Relaxed structures from a DFT study of the Pt vacancy at the 1/2⟨110⟩ 60° dislocation in Pt (Fm-3m)

They can include metastable forms and reference structures, such as a clean host or a free molecule. Learned potentials proposed many of the starting structures, and made any amorphous part.

The defect in the dipole's cell (Pt629), relaxed in PBEsol with the first 426 atoms held:
629
Lattice="42.2779 0 -0.6929 1.1936 27.1104 0.6847 0 0 8.3149" pbc="T T T"
Pt 24.826 0.915 -0.37
Pt 29.762 0.766 -0.285
Pt 19.886 1.14 -0.294
Pt 26.504 3.087 -0.287
Pt 40.86 10.074 -0.264
Pt 42.398 12.442 -0.335
Pt 14.929 1.365 -0.198
Pt 28.166 5.28 -0.194
Pt 23.306 5.441 -0.23
Pt 39.349 7.726 -0.17
Pt 31.406 2.979 -0.138
Pt 41.211 3.319 -0.053
Pt 33.006 5.25 -0.098
Pt 37.839 5.403 -0.083
Pt 34.724 0.798 -0.013
Pt 39.685 1.034 0.012
Pt 36.293 3.096 -0.031
Pt 20.491 14.74 0.061
Pt 6.497 8.136 0.16
Pt 19.104 19.406 0.208
Pt 20.867 21.591 0.25
Pt 3.283 10.302 0.276
Pt 22.611 23.738 0.27
Pt 24.325 25.874 0.278
Pt 1.832 7.935 0.397
Pt 19.376 26.111 0.375
Pt 3.902 3.552 0.641
Pt 0.425 5.613 0.55
Pt 2.385 1.282 0.67
Pt 5.384 5.79 0.67
Pt 7.409 1.505 0.841
Pt 42.799 23.824 0.782
Pt 39.347 25.862 0.753
Pt 27.291 0.828 1.023
Pt 22.359 1.022 1.047
Pt 17.409 1.259 1.143
Pt 24.053 3.176 1.091
Pt 12.444 1.446 1.191
Pt 28.954 3.017 1.151
Pt 19.124 3.394 1.151
Pt 9.064 3.68 1.159
Pt 30.59 5.237 1.244
Pt 25.738 5.352 1.16
Pt 20.866 5.542 1.173
Pt 15.929 5.752 1.247
Pt 22.625 7.728 1.214
Pt 41.734 7.829 1.162
Pt 32.248 0.738 1.261
Pt 33.849 3.011 1.324
Pt 14.135 3.605 1.255
Pt 35.419 5.313 1.308
Pt 40.266 5.507 1.277
Pt 10.762 5.854 1.346
Pt 17.899 7.949 1.26
Pt 13.284 8.148 1.343
Pt 19.616 10.17 1.302
Pt 37.2 0.908 1.405
Pt 42.171 1.156 1.377
Pt 38.747 3.204 1.353
Pt 8.763 8.133 1.436
Pt 14.958 10.408 1.369
Pt 16.558 12.638 1.411
Pt 2.049 26.11 1.411
Pt 7.009 26.345 1.436
Pt 10.299 10.499 1.458
Pt 11.866 12.784 1.473
Pt 18.149 14.861 1.467
Pt 13.451 15.044 1.499
Pt 8.742 15.061 1.545
Pt 19.773 17.083 1.526
Pt 15.062 17.283 1.539
Pt 10.327 17.362 1.539
Pt 7.154 19.589 1.536
Pt 3.893 21.74 1.505
Pt 8.726 21.892 1.52
Pt 5.439 24.047 1.453
Pt 5.625 10.413 1.583
Pt 7.17 12.741 1.56
Pt 4.032 14.919 1.631
Pt 5.595 17.263 1.58
Pt 2.381 19.417 1.591
Pt 16.719 19.502 1.596
Pt 11.931 19.631 1.558
Pt 13.566 21.857 1.617
Pt 10.327 24.161 1.561
Pt 4.186 8.041 1.68
Pt 0.937 10.184 1.742
Pt 2.468 12.557 1.679
Pt 0.869 17.07 1.684
Pt 18.426 21.693 1.653
Pt 20.14 23.853 1.695
Pt 15.229 24.049 1.711
Pt 21.849 25.993 1.715
Pt 11.971 26.372 1.709
Pt 16.908 26.219 1.792
Pt 2.878 5.714 1.933
Pt 1.406 3.435 2.005
Pt 4.893 1.414 2.082
Pt 41.839 25.987 2.124
Pt 6.46 3.672 2.175
Pt 40.326 23.708 2.189
Pt 42.273 19.314 2.337
Pt 24.826 0.915 2.402
Pt 42.398 12.442 2.437
Pt 29.762 0.766 2.487
Pt 19.886 1.14 2.478
Pt 9.943 1.492 2.474
Pt 26.504 3.087 2.484
Pt 21.594 3.28 2.498
Pt 23.306 5.441 2.541
Pt 40.859 10.074 2.507
Pt 14.929 1.365 2.573
Pt 31.406 2.979 2.634
Pt 16.637 3.508 2.587
Pt 28.166 5.28 2.577
Pt 18.411 5.65 2.59
Pt 8.079 5.824 2.644
Pt 39.349 7.726 2.602
Pt 20.252 7.835 2.617
Pt 36.293 3.096 2.741
Pt 41.211 3.319 2.719
Pt 11.615 3.668 2.662
Pt 33.006 5.25 2.674
Pt 37.839 5.403 2.688
Pt 13.394 5.828 2.683
Pt 15.576 8.061 2.684
Pt 21.955 10.049 2.667
Pt 17.285 10.295 2.717
Pt 34.724 0.798 2.759
Pt 39.685 1.034 2.783
Pt 11.017 8.177 2.773
Pt 12.629 10.482 2.798
Pt 18.898 12.518 2.77
Pt 14.214 12.732 2.826
Pt 20.491 14.74 2.833
Pt 2.986 23.939 2.84
Pt 4.534 26.236 2.789
Pt 6.497 8.136 2.932
Pt 7.97 10.47 2.898
Pt 9.519 12.784 2.899
Pt 15.803 14.967 2.87
Pt 11.096 15.078 2.904
Pt 17.423 17.193 2.923
Pt 7.96 17.331 2.938
Pt 12.695 17.344 2.923
Pt 4.767 19.512 2.939
Pt 9.541 19.634 2.925
Pt 1.466 21.637 2.916
Pt 6.312 21.83 2.886
Pt 11.142 21.902 2.95
Pt 7.883 24.131 2.87
Pt 9.486 26.403 2.935
Pt 3.283 10.302 3.048
Pt 4.817 12.664 3.001
Pt 6.387 15.004 2.968
Pt 3.231 17.173 3.01
Pt 19.104 19.406 2.98
Pt 14.325 19.58 2.967
Pt 20.867 21.591 3.021
Pt 15.994 21.783 3.035
Pt 22.611 23.738 3.042
Pt 12.779 24.121 3.044
Pt 24.325 25.874 3.05
Pt 1.679 14.814 3.077
Pt 17.681 23.958 3.103
Pt 19.376 26.111 3.147
Pt 1.832 7.935 3.169
Pt 14.443 26.308 3.173
Pt 0.425 5.613 3.322
Pt 2.385 1.282 3.441
Pt 3.902 3.552 3.412
Pt 5.385 5.79 3.442
Pt 39.347 25.862 3.524
Pt 7.409 1.505 3.613
Pt 42.799 23.824 3.553
Pt 27.291 0.828 3.794
Pt 22.359 1.022 3.818
Pt 17.409 1.259 3.915
Pt 28.954 3.017 3.923
Pt 24.053 3.176 3.863
Pt 19.124 3.394 3.923
Pt 9.064 3.68 3.931
Pt 25.738 5.352 3.931
Pt 20.866 5.543 3.944
Pt 41.734 7.829 3.933
Pt 32.248 0.738 4.032
Pt 12.444 1.446 3.963
Pt 14.135 3.605 4.027
Pt 30.59 5.237 4.016
Pt 40.266 5.507 4.048
Pt 15.929 5.752 4.018
Pt 22.625 7.728 3.986
Pt 17.9 7.949 4.032
Pt 42.171 1.156 4.149
Pt 33.849 3.011 4.096
Pt 38.747 3.204 4.125
Pt 35.419 5.313 4.079
Pt 10.763 5.854 4.118
Pt 13.284 8.148 4.114
Pt 19.616 10.17 4.074
Pt 14.958 10.408 4.14
Pt 37.2 0.908 4.177
Pt 8.763 8.133 4.208
Pt 10.299 10.499 4.23
Pt 16.558 12.638 4.183
Pt 11.866 12.784 4.245
Pt 18.149 14.861 4.239
Pt 5.439 24.047 4.225
Pt 2.049 26.11 4.182
Pt 7.009 26.345 4.208
Pt 7.17 12.741 4.331
Pt 13.451 15.044 4.271
Pt 8.742 15.061 4.316
Pt 19.773 17.083 4.298
Pt 15.062 17.283 4.311
Pt 10.327 17.362 4.311
Pt 7.153 19.589 4.308
Pt 11.931 19.631 4.33
Pt 3.893 21.74 4.277
Pt 8.726 21.892 4.292
Pt 10.327 24.161 4.332
Pt 5.625 10.413 4.355
Pt 2.468 12.557 4.45
Pt 4.032 14.919 4.403
Pt 5.595 17.263 4.352
Pt 2.381 19.417 4.362
Pt 16.719 19.502 4.367
Pt 18.426 21.693 4.425
Pt 13.566 21.857 4.389
Pt 4.186 8.041 4.452
Pt 0.937 10.184 4.514
Pt 0.869 17.07 4.456
Pt 20.14 23.853 4.467
Pt 15.229 24.049 4.482
Pt 21.849 25.992 4.487
Pt 11.971 26.372 4.48
Pt 16.908 26.219 4.564
Pt 2.878 5.714 4.705
Pt 1.406 3.435 4.777
Pt 4.894 1.414 4.854
Pt 6.46 3.672 4.947
Pt 41.839 25.987 4.895
Pt 40.325 23.708 4.96
Pt 42.273 19.314 5.109
Pt 24.826 0.915 5.174
Pt 19.886 1.14 5.25
Pt 9.943 1.492 5.246
Pt 42.398 12.442 5.208
Pt 29.762 0.766 5.259
Pt 14.929 1.365 5.345
Pt 26.504 3.087 5.256
Pt 21.594 3.28 5.27
Pt 28.166 5.28 5.349
Pt 23.306 5.441 5.313
Pt 40.859 10.074 5.279
Pt 31.406 2.979 5.406
Pt 16.638 3.508 5.359
Pt 11.615 3.668 5.433
Pt 33.006 5.25 5.445
Pt 18.412 5.65 5.362
Pt 8.079 5.824 5.416
Pt 39.349 7.726 5.373
Pt 20.252 7.835 5.389
Pt 21.955 10.049 5.439
Pt 34.724 0.798 5.53
Pt 36.293 3.096 5.513
Pt 41.211 3.319 5.491
Pt 37.839 5.403 5.46
Pt 13.394 5.828 5.455
Pt 15.576 8.061 5.456
Pt 11.017 8.177 5.545
Pt 17.285 10.295 5.489
Pt 18.898 12.518 5.542
Pt 39.685 1.034 5.555
Pt 12.629 10.482 5.569
Pt 14.214 12.732 5.597
Pt 20.491 14.74 5.604
Pt 15.803 14.967 5.641
Pt 2.986 23.939 5.612
Pt 7.883 24.131 5.642
Pt 4.534 26.236 5.56
Pt 6.497 8.136 5.703
Pt 7.97 10.47 5.67
Pt 9.519 12.784 5.67
Pt 6.387 15.004 5.739
Pt 11.096 15.078 5.675
Pt 17.423 17.193 5.695
Pt 7.96 17.331 5.71
Pt 12.695 17.344 5.695
Pt 4.767 19.512 5.711
Pt 9.541 19.634 5.697
Pt 14.325 19.58 5.739
Pt 1.465 21.637 5.688
Pt 6.312 21.83 5.658
Pt 11.142 21.902 5.722
Pt 9.486 26.403 5.706
Pt 3.283 10.302 5.819
Pt 4.817 12.664 5.772
Pt 1.679 14.814 5.848
Pt 3.231 17.173 5.782
Pt 19.104 19.406 5.751
Pt 20.867 21.591 5.793
Pt 15.994 21.783 5.807
Pt 22.61 23.738 5.813
Pt 12.779 24.121 5.815
Pt 24.325 25.874 5.822
Pt 1.832 7.935 5.94
Pt 17.68 23.958 5.875
Pt 19.376 26.111 5.919
Pt 14.443 26.308 5.944
Pt 0.425 5.613 6.093
Pt 2.385 1.282 6.213
Pt 3.902 3.552 6.184
Pt 5.385 5.79 6.213
Pt 42.799 23.824 6.325
Pt 39.347 25.862 6.296
Pt 7.409 1.505 6.384
Pt 27.291 0.828 6.566
Pt 22.359 1.022 6.59
Pt 24.053 3.176 6.634
Pt 17.409 1.259 6.687
Pt 12.444 1.446 6.735
Pt 28.954 3.017 6.695
Pt 19.124 3.394 6.695
Pt 9.064 3.68 6.702
Pt 25.738 5.352 6.703
Pt 20.866 5.543 6.716
Pt 41.734 7.829 6.705
Pt 32.248 0.738 6.804
Pt 14.135 3.605 6.798
Pt 30.59 5.237 6.788
Pt 40.266 5.507 6.82
Pt 15.929 5.752 6.79
Pt 22.625 7.728 6.758
Pt 17.9 7.949 6.803
Pt 19.616 10.17 6.846
Pt 37.2 0.908 6.948
Pt 42.171 1.156 6.921
Pt 33.849 3.011 6.867
Pt 38.747 3.204 6.897
Pt 35.419 5.313 6.851
Pt 10.762 5.854 6.889
Pt 13.284 8.148 6.886
Pt 14.958 10.408 6.912
Pt 8.763 8.133 6.98
Pt 10.299 10.499 7.002
Pt 16.558 12.638 6.954
Pt 11.866 12.784 7.017
Pt 18.149 14.861 7.011
Pt 13.451 15.044 7.042
Pt 3.893 21.74 7.048
Pt 5.439 24.047 6.996
Pt 2.049 26.11 6.954
Pt 7.009 26.345 6.979
Pt 5.625 10.413 7.126
Pt 7.17 12.741 7.103
Pt 8.742 15.061 7.088
Pt 19.773 17.083 7.07
Pt 5.595 17.263 7.123
Pt 15.062 17.283 7.083
Pt 10.327 17.362 7.083
Pt 2.381 19.417 7.134
Pt 16.719 19.502 7.139
Pt 7.153 19.589 7.08
Pt 11.931 19.631 7.101
Pt 8.726 21.892 7.063
Pt 10.327 24.161 7.104
Pt 4.186 8.041 7.224
Pt 2.468 12.557 7.222
Pt 4.032 14.919 7.174
Pt 0.869 17.07 7.227
Pt 18.426 21.693 7.196
Pt 13.566 21.857 7.16
Pt 20.14 23.853 7.239
Pt 0.937 10.184 7.286
Pt 15.229 24.049 7.254
Pt 21.849 25.992 7.259
Pt 16.908 26.219 7.336
Pt 11.971 26.372 7.252
Pt 1.406 3.435 7.549
Pt 2.878 5.714 7.477
Pt 4.893 1.414 7.625
Pt 6.46 3.672 7.718
Pt 40.325 23.708 7.732
Pt 41.839 25.987 7.667
Pt 42.273 19.314 7.88
Pt 9.943 1.492 8.018
Pt 21.594 3.28 8.042
Pt 16.637 3.508 8.131
Pt 18.411 5.65 8.134
Pt 11.615 3.668 8.205
Pt 8.079 5.824 8.187
Pt 13.393 5.828 8.227
Pt 20.252 7.835 8.16
Pt 15.576 8.061 8.227
Pt 21.955 10.049 8.211
Pt 11.017 8.177 8.317
Pt 17.285 10.295 8.261
Pt 12.629 10.482 8.341
Pt 18.898 12.518 8.314
Pt 4.533 26.236 8.332
Pt 7.97 10.47 8.442
Pt 14.214 12.732 8.369
Pt 9.519 12.784 8.442
Pt 15.803 14.967 8.413
Pt 11.096 15.078 8.447
Pt 6.312 21.83 8.429
Pt 2.986 23.939 8.384
Pt 7.883 24.131 8.414
Pt 4.817 12.664 8.544
Pt 6.387 15.004 8.511
Pt 17.423 17.193 8.467
Pt 7.96 17.331 8.482
Pt 12.695 17.344 8.467
Pt 4.767 19.512 8.483
Pt 9.541 19.634 8.468
Pt 14.325 19.58 8.511
Pt 1.465 21.637 8.46
Pt 11.142 21.902 8.493
Pt 9.485 26.403 8.478
Pt 1.679 14.814 8.62
Pt 3.231 17.173 8.554
Pt 15.994 21.783 8.578
Pt 17.68 23.958 8.647
Pt 12.779 24.121 8.587
Pt 14.443 26.308 8.716
Pt 39.255 14.588 -0.262
Pt 25.014 7.637 -0.172
Pt 36.131 9.887 -0.158
Pt 37.69 12.231 -0.209
Pt 29.802 7.516 -0.134
Pt 34.575 7.559 -0.114
Pt 31.403 9.804 -0.115
Pt 26.668 9.855 -0.115
Pt 28.279 12.098 -0.073
Pt 32.981 12.119 -0.119
Pt 34.542 14.42 -0.135
Pt 23.583 12.277 -0.043
Pt 29.897 14.417 -0.048
Pt 25.184 14.504 0.012
Pt 26.797 16.729 0.048
Pt 32.953 18.959 -0.027
Pt 22.115 16.963 0.119
Pt 28.447 18.977 0.069
Pt 30.983 21.239 0.068
Pt 23.831 19.185 0.159
Pt 25.812 21.38 0.17
Pt 27.605 23.523 0.163
Pt 29.293 25.683 0.234
Pt 32.661 23.448 0.266
Pt 34.319 25.635 0.58
Pt 36.338 21.344 0.75
Pt 37.827 23.589 0.78
Pt 41.304 21.53 0.871
Pt 39.891 19.208 1.016
Pt 40.046 12.331 1.115
Pt 41.605 14.703 1.06
Pt 38.434 16.843 1.133
Pt 27.407 7.558 1.228
Pt 38.496 9.973 1.182
Pt 35.333 12.152 1.23
Pt 36.899 14.486 1.192
Pt 33.683 16.678 1.25
Pt 32.189 7.515 1.268
Pt 36.961 7.634 1.254
Pt 29.038 9.804 1.274
Pt 33.766 9.825 1.254
Pt 24.306 9.944 1.272
Pt 30.635 12.1 1.289
Pt 25.93 12.175 1.328
Pt 32.19 14.425 1.268
Pt 35.217 18.991 1.254
Pt 21.239 12.394 1.361
Pt 27.535 14.415 1.365
Pt 22.834 14.617 1.423
Pt 29.156 16.65 1.354
Pt 30.71 18.894 1.381
Pt 24.45 16.839 1.472
Pt 26.156 19.07 1.503
Pt 28.358 21.298 1.503
Pt 30.126 23.451 1.531
Pt 21.479 19.298 1.576
Pt 33.652 21.304 1.554
Pt 23.325 21.484 1.601
Pt 25.101 23.624 1.603
Pt 26.809 25.766 1.62
Pt 31.788 25.643 1.722
Pt 35.268 23.466 2.014
Pt 36.837 25.728 2.111
Pt 38.849 21.429 2.257
Pt 40.786 16.961 2.445
Pt 39.254 14.589 2.509
Pt 37.534 19.102 2.5
Pt 29.801 7.514 2.637
Pt 25.012 7.635 2.599
Pt 36.131 9.886 2.614
Pt 37.691 12.23 2.563
Pt 34.53 14.427 2.629
Pt 36.087 16.73 2.603
Pt 34.575 7.558 2.657
Pt 31.403 9.791 2.654
Pt 26.669 9.856 2.656
Pt 28.282 12.102 2.697
Pt 32.983 12.095 2.654
Pt 23.582 12.275 2.728
Pt 29.871 14.369 2.715
Pt 31.434 16.635 2.666
Pt 32.947 18.989 2.735
Pt 25.177 14.5 2.782
Pt 26.779 16.726 2.823
Pt 28.45 18.964 2.834
Pt 31.007 21.261 2.842
Pt 22.118 16.963 2.893
Pt 23.834 19.184 2.931
Pt 25.816 21.382 2.941
Pt 27.61 23.521 2.935
Pt 32.674 23.457 3.039
Pt 29.295 25.683 3.007
Pt 34.323 25.636 3.352
Pt 36.342 21.348 3.522
Pt 41.305 21.53 3.642
Pt 37.828 23.589 3.552
Pt 41.605 14.703 3.831
Pt 39.893 19.211 3.788
Pt 40.046 12.331 3.886
Pt 38.435 16.843 3.906
Pt 32.189 7.509 4.041
Pt 27.407 7.559 4
Pt 36.961 7.634 4.025
Pt 29.036 9.801 4.045
Pt 33.767 9.817 4.028
Pt 24.307 9.944 4.044
Pt 38.496 9.973 3.954
Pt 35.334 12.154 4
Pt 36.895 14.483 3.961
Pt 35.217 19.001 4.021
Pt 30.634 12.075 4.065
Pt 25.929 12.172 4.099
Pt 21.238 12.393 4.133
Pt 27.523 14.411 4.142
Pt 32.196 14.384 4.072
Pt 33.727 16.682 4.069
Pt 22.833 14.615 4.195
Pt 29.127 16.643 4.158
Pt 24.451 16.84 4.247
Pt 30.707 18.922 4.178
Pt 26.162 19.075 4.275
Pt 21.478 19.299 4.347
Pt 28.365 21.29 4.272
Pt 33.653 21.303 4.327
Pt 30.13 23.451 4.304
Pt 23.327 21.484 4.373
Pt 25.103 23.625 4.374
Pt 26.81 25.766 4.391
Pt 31.79 25.644 4.495
Pt 35.269 23.467 4.787
Pt 36.838 25.728 4.883
Pt 38.849 21.428 5.03
Pt 40.784 16.961 5.213
Pt 37.691 12.229 5.334
Pt 39.254 14.589 5.281
Pt 37.533 19.102 5.272
Pt 29.801 7.514 5.41
Pt 25.013 7.635 5.371
Pt 34.574 7.558 5.428
Pt 31.403 9.79 5.429
Pt 26.669 9.857 5.43
Pt 36.131 9.886 5.386
Pt 32.983 12.094 5.422
Pt 34.534 14.424 5.416
Pt 36.093 16.731 5.371
Pt 28.282 12.103 5.471
Pt 23.582 12.275 5.5
Pt 29.871 14.372 5.503
Pt 32.945 18.994 5.53
Pt 25.179 14.501 5.557
Pt 31.427 16.645 5.569
Pt 26.784 16.727 5.592
Pt 28.454 18.964 5.619
Pt 30.994 21.256 5.611
Pt 22.117 16.962 5.66
Pt 23.833 19.184 5.701
Pt 25.815 21.382 5.713
Pt 27.61 23.521 5.704
Pt 32.669 23.454 5.811
Pt 29.294 25.683 5.776
Pt 34.321 25.635 6.124
Pt 36.336 21.346 6.293
Pt 37.826 23.589 6.325
Pt 41.303 21.53 6.414
Pt 41.605 14.703 6.602
Pt 39.892 19.208 6.56
Pt 38.496 9.973 6.726
Pt 40.046 12.331 6.658
Pt 36.9 14.486 6.733
Pt 38.436 16.843 6.682
Pt 32.189 7.515 6.813
Pt 27.407 7.558 6.771
Pt 36.961 7.634 6.797
Pt 29.038 9.804 6.817
Pt 33.766 9.824 6.802
Pt 24.306 9.944 6.815
Pt 30.634 12.097 6.841
Pt 35.334 12.151 6.77
Pt 35.218 18.991 6.794
Pt 25.931 12.176 6.871
Pt 21.239 12.394 6.905
Pt 27.539 14.419 6.918
Pt 32.191 14.42 6.871
Pt 33.699 16.679 6.873
Pt 22.835 14.617 6.967
Pt 29.169 16.654 6.973
Pt 24.451 16.84 7.021
Pt 30.711 18.887 6.986
Pt 26.156 19.07 7.045
Pt 28.355 21.298 7.043
Pt 21.478 19.298 7.118
Pt 33.647 21.3 7.101
Pt 23.325 21.484 7.144
Pt 30.125 23.451 7.077
Pt 25.101 23.624 7.146
Pt 26.809 25.766 7.162
Pt 31.788 25.643 7.266
Pt 35.263 23.465 7.559
Pt 36.836 25.727 7.655
Pt 38.848 21.426 7.801
Pt 40.788 16.96 7.987
Pt 37.53 19.097 8.044
Pt 36.074 16.728 8.147
